First-principles data

Crystal  System  Method  Remark  ΔHf (q = +1) [eV]  ΔHf (q = 0) [eV]
near-interface V_O, SiO2 on Si-strained Si0.5Ge0.5(001)  site with bonds to 2 Si in the amorphous SiO2 layer, 2.7 Å from interface 1, EF at the top of the Si0.5Ge0.5 valence band, with respect to O2 molecules  DFT-r2SCAN  one site in one model; not checked against measurements  8.78  5.61